{"formula": "Ga4As3Sb", "sg": "R3m", "case": "in the In4As3Sb lattice", "xc": "r²SCAN", "average nearest-neighbour interatomic distance [Å]": 2.649, "average of the 4 shortest interatomic distances from the Ga site [Å]": 2.697}
{"formula": "Mo4Al2CN", "sg": "P-31m", "xc": "PET-OMat-S (machine-learned potential)", "elastic modulus C44 [GPa]": 103.3, "VRH Poisson's ratio": 0.368, "isotropic aggregate V_P [km/s]": 6.259, "shear sound speed (polycrystalline) [km/s]": 2.857, "Debye temperature from elastic constants [K]": 407.4}